Simulation summary

Sr2AgGeSi2 in Fmmm
functional: DFT-r2SCAN
(ρλ)_max (worst transport axis): 152 ×10⁻¹⁶ Ω m²

NbScH$_{4}$ in P4/mmm
functional: DFT-r2SCAN
(ρλ)_max (worst transport axis): 33.2 ×10⁻¹⁶ Ω m²

Cu$_{4}$Ni$_{15}$Ta in P4/mmm
functional: DFT-r2SCAN
(ρλ)_max (worst transport axis): 23.6 ×10⁻¹⁶ Ω m²
transport spin polarization: 29 %

CuRh$_{3}$ in C2/m
functional: DFT-r2SCAN
(ρλ)_max (worst transport axis): 17.2 ×10⁻¹⁶ Ω m²

Y2ScCu4Si4 in Immm
functional: DFT-r2SCAN
(ρλ)_max (worst transport axis): 52.6 ×10⁻¹⁶ Ω m²

Sr3PtP4 in Immm
functional: DFT-r2SCAN
(ρλ)_max (worst transport axis): 428 ×10⁻¹⁶ Ω m²

PrCrB4 in Pbam
functional: DFT-r2SCAN
(ρλ)_max (worst transport axis): 183 ×10⁻¹⁶ Ω m²

Fe2Pd3Au3 in Pmmm
functional: DFT-r2SCAN
(ρλ)_max (worst transport axis): 50.0 ×10⁻¹⁶ Ω m²

CoMnCaP$_{2}$ in I-4m2
functional: DFT-r2SCAN
(ρλ)_max (worst transport axis): 26.1 ×10⁻¹⁶ Ω m²
transport spin polarization: 82 %

Sr5InAl8 in R-3m
functional: DFT-r2SCAN
(ρλ)_max (worst transport axis): 48.8 ×10⁻¹⁶ Ω m²

Sc2Mg in Cmcm
functional: DFT-r2SCAN
(ρλ)_max (worst transport axis): 42.4 ×10⁻¹⁶ Ω m²
transport spin polarization: -6 %

Ga$_{4}$Pd$_{2}$RuY in R-3m
functional: DFT-r2SCAN
(ρλ)_max (worst transport axis): 46.7 ×10⁻¹⁶ Ω m²